With hybrid DFT (HSE06), we obtain for near-interfacial V_O defect with one S atom added, a-SiO$_{2}$ on a-InGaZnO$_{4}$, model #2 (1.3 Å from interface 2 on the amorphous InGaZnO$_{4}$ side) (remark: one site in one model) a net spin moment (charge state 0) of 0.00 μB, a length of the S atom's shortest bond, to Zn (charge state 0) of 2.264 Å and an intrinsic atomic orbital (IAO) charge of the S atom (charge state 0) of -0.50 e.
Calculations on an O vacancy near the (11$\bar{2}$0)-oriented 4H-SiC/SiO$_{2}$ interface (at a depth of 3.0 Å in amorphous SiO$_{2}$ from interface 2, 2-fold coordinated by Si) with hybrid DFT (HSE06) (remark: one site in one model) yield a net spin moment (charge state +1) of 1 μB, a shortest distance across the vacancy, Si-Si (charge state +1) of 3.27 Å and a largest Hirshfeld spin of one atom, on Si (charge state +1) of 0.34 μB.